## wurtzite gallium(III) nitride in P6_3mc, +1.2% (11-20) biaxial strain
PET-OMat-S (machine-learned potential) results
energy relative to the unstrained cell: 3.927 meV/atom
mean in-plane stress, positive in tension: 4.415 GPa

## ordered HfS1.2Se0.8 in Cm, -3% (001) biaxial strain
PBE+D3(BJ) results
remark: doubtful
energy relative to the unstrained cell: 21.84 meV/atom

## ordered Sn0.5Si0.5O2 in Pmn2_1, -0.5% (001) biaxial strain
PET-OMat-S (machine-learned potential) results
energy relative to the unstrained cell: 0.555 meV/atom
mean in-plane stress, positive in tension: -1.738 GPa

## ordered ZnS0.75Se0.25 in Pm, uniaxial strain ε = -0.75% along [001]
PET-OMat-S (machine-learned potential) results
energy relative to the unstrained cell: 0.334 meV/atom
uniaxial stress, positive in tension: -0.655 GPa